Computed values

1. β-gallia (space group C2/m, monoclinic), Mn atom occupying a Ga lattice site, charge +1, spin 3/2, on the Ga site with 6 O at a mean 2.00 Å, about Cs symmetry, nucleus: Mn with 6 O at 1.87 to 1.97 Å, part of the defect and with the most spin: r2SCAN on HSE06 geometries (remark: transition-metal guests' couplings missed their lab check; the orbital term is left out, and may be large) isotropic ⁵⁵Mn hyperfine coupling a -108 MHz, axial ⁵⁵Mn hyperfine coupling b (A∥ = a + 2b) 3.45 MHz
2. one Sr atom on free-standing monolayer 1T-SnS2 with one S vacancy in the upper face: r2SCAN+rVV10 (remark: not checked against measurements; a trap on the path costs more to leave; the highest hop lies on one face, not in the crossing) barrier to pass through the sheet from where it lands (from above) 1.13 eV, barrier to pass through the sheet from where it lands (from below) 1.47 eV
3. the reaction SiHCl* → SiH* + Cl* on Si-terminated tetragonal WSi2(112): rev-vdW-DF2 Si-Cl distance in the transition state (breaking bond) 2.27 Å, magnitude of the transition state's imaginary frequency (rigid slab) 65 cm-1, net Bader charge on the adsorbate in the transition state -0.24 e, zero-point correction to the forward barrier -0.02 eV
4. rhombohedral molybdenum(IV) sulfide, Mg atom occupying a Mo lattice site: HSE06 (remark: a charge may not be stable; a lower state may be missing) transition level above valence band (-2/-3) 1.33 eV, transition level below conduction band (-2/-3) 0.00 eV
5. T-phase (P42/nmc) HfO2 (100) film with 8 layers of metal ions and vacuum on both sides, planes indexed in a 3.6 Å × 3.6 Å × 5.2 Å cell, 3 O → 2 N exchanges at a coverage of 1 per 37 Å² cell on each face: r2SCAN+rVV10 (remark: not checked against measurements; it may have no barrier to the lower form; only metastable; the k-mesh can miss a band edge) ionisation energy (mean of both faces) 5.68 eV, electron affinity (mean of both faces) 1.93 eV, theoretical band gap (counting any surface states) 3.75 eV
6. Ta(HBr)(NH2)Br2* → Ta(NH2)Br2* + HBr* on the N-terminated ε-TaN(10-11) surface: rev-vdW-DF2 (remark: this method puts whole depositions too far uphill) reaction energy (each species adsorbed separately) -0.49 eV
7. low-cristobalite SiO2(101) (NH2 coverage: 4.9 nm⁻²), band of the scissor of NH2 bonded to Si (7 modes per cell) at the reacting site before the step N-H* + HfCl4 → N-HfCl3* + HCl, computational cell 1.6 nm² in area: rev-vdW-DF2 (remark: such values missed their lab check in r2SCAN+rVV10; one of several forms of this termination) harmonic wavenumber (intensity-weighted mean) 1537 cm-1
8. gaseous NiOI⁻, triplet, anion of: iodooxonickel: ωB97X-D3(BJ) Hirshfeld charge on the Ni atom -0.03 e, Hirshfeld charge on the O atom -0.53 e, Hirshfeld charge on the I atom -0.44 e, Hirshfeld spin population on the Ni atom 1.27, Hirshfeld spin population on the O atom 0.68, Hirshfeld spin population on the I atom 0.05
9. melt-quenched amorphous InGaZnO4 (quench rate 3 K/ps), O vacancy (charge +1; the missing O was bonded to 2 Ga and 1 Zn; nearest metals Ga at 1.6 Å, Zn at 1.7 Å, Ga at 2.1 Å, Zn at 3.6 Å and Zn at 3.6 Å): HSE06 (remark: not checked against measurements; a learned potential made the glass) energy relative to the mean of the two neighbouring charge states (positive if this form is never stable) 1.19 eV
10. the gas-phase reaction TiEt(OMe)3 → Ti(OMe)3 + Et: a collision-limit estimate on CCSD(T)//PBE0-D3(BJ) (remark: not checked against measurements) log10 of an upper bound on the high-pressure rate constant in s⁻¹ (200 °C) -4.1, log10 of an upper bound on the high-pressure rate constant in s⁻¹ (300 °C) 0.3, log10 of an upper bound on the high-pressure rate constant in s⁻¹ (400 °C) 3.4
11. In-Ga-Zn oxide (amorphous, 2:2:1 metal atomic ratio), O atom (bonded to 3 In at 2.08 to 2.14 Å), pristine, quenched model 5: r2SCAN (remark: such values missed their lab check; a learned potential made the glass) quadrupole coupling C_Q of ¹⁷O 6.14 MHz, field-gradient asymmetry η 0.77
12. gas-phase electron–CClBr2I collision process yielding the CClBr2⁺ fragment ion, a neutral I atom and 2 free electrons: B2GP-PLYP-D3(BJ)//ωB97X-D3(BJ) (remark: this method's mean absolute error is over its lab check's limit) thermochemical threshold energy at 0 K 9.48 eV